{"compound": "Sc₂Cu₆Ge", "space_group": "C2/m", "method": "r2SCAN", "DOS near EF (about ±0.4 eV) [states/eV per atom]": 0.497}